Computed values

crystal	symmetry	theory	DOS at EF with SOC [per eV per atom]
KPtSn3	No. 107	r2SCAN meta-GGA	0.44
Y2HfAu6	No. 12	r2SCAN meta-GGA	0.38
YMg2Au4In	No. 166	r2SCAN meta-GGA	0.36
thorium monosilicide	No. 62	r2SCAN meta-GGA	0.51